{"compound": "conversion of surface-bound CH3CH2OH to surface-bound CH2CH2OH and one H adatom on Mo(110) with acac preadsorbed at an areal density of 2.3 nm⁻²", "system": "1.75 nm² cell, acac: acetylacetonate", "method": "harmonic transition-state theory on RPBE//rev-vdW-DF2", "remark": "the layer has a lower arrangement that the search missed; any barrier to entering the layer is left out", "log10(reaction probability per collision from the gas) at 300 °C, site blocking by the layer ignored": -16.8}